Within ωB97X-D3(BJ), gaseous Zr(O)H⁻ (singlet, anion of: hydridooxozirconium) is found to have a R_Zr–O of 1.751 Å, a R_Zr–H of 1.923 Å and a H–Zr–O angle of 107 °. transition state 1 of the Zr(OH)$_{3}$-OZr(OH)$_{3}$ + HF$_{2}$⁻ reaction in water (Zr–O scission, cluster model of ZrO$_{2}$) (3 further explicit waters, etchant at 1 mol/L, a path on which the metal first binds the new group; at this point: Zr-F forms) was studied in B3LYP-D4/C-PCM, where its Zr–O(leaving group) distance equals 1.950 Å, its magnitude of the imaginary vibrational frequency equals 110 1/cm, its Zr···F distance for the bond being formed equals 2.939 Å and its entering group–reaction centre–leaving group angle equals 83 °. the intermediate minimum on the reaction profile for Zr–O scission by the F⁻ anion in the water-solvated ZrO$_{2}$ model cluster Zr(OH)$_{3}$-OZr(OH)$_{3}$ (3 further explicit waters, etchant at 1 mol/L, a path on which the metal first binds the new group; at this point: with the bond whole and a new group other than water on the metal) was studied in B3LYP-D4/C-PCM, where its Zr–O(leaving group) distance equals 2.190 Å, its new Zr–F bond length equals 2.066 Å and its angle of the new bond relative to the bond to the leaving group equals 84 °. Within B3LYP-D4/C-PCM, the first transition state in the aqueous cleavage of the Zr-O bond of ZrF3-OZr(OH)3 (a cluster model of ZrO2) by HF with H3O⁺ (3 further explicit waters, etchant at 1 mol/L, its parts already together, a path on which the metal first binds the new group; at this point: Zr-F forms) is found to have a Zr–O(leaving group) distance of 2.162 Å, a magnitude of the imaginary vibrational frequency of 125 1/cm, a Zr···F distance for the bond being formed of 2.974 Å and an entering group–reaction centre–leaving group angle of 68 °. gaseous Zr(O)H2⁺ (doublet, rearranged, cation of: dihydridooxozirconium) was studied in ωB97X-D3(BJ), where its R_Zr–O equals 1.830 Å and its Zr-H distance (min.) equals 1.809 Å. the third intermediate in the aqueous cleavage of the Zr-O bond of Zr(OH)3-OZr(OH)3 (a cluster model of ZrO2) by H2PO4⁻ (3 further explicit waters, etchant at 1 mol/L, a path on which the metal first binds the new group; at this point: with the bond whole and a new group other than water on the metal) was studied in B3LYP-D4/C-PCM, where its Zr–O(leaving group) distance equals 2.211 Å. gaseous Zr(OEt)4 (name: tetraethoxozirconium) was studied in ωB97X-D3(BJ), where its distance between the central Zr atom and a coordinating O atom equals 1.931 Å, its minimum O-Zr-O angle equals 109 ° and its largest oxygen–zirconium–oxygen bond angle equals 110 °. Within B3LYP-D4/C-PCM, the third transition state in the aqueous cleavage of the Zr-O bond of Zr(OH)2F-OZr(OH)3 (a cluster model of ZrO2) by H2O2 (keeping its O-O bond) (3 further explicit waters, etchant at 1 mol/L, a path on which the metal first binds the new group; at this point: Zr-O breaks) is found to have a Zr–O(leaving group) distance of 3.448 Å and a magnitude of the imaginary vibrational frequency of 63 1/cm.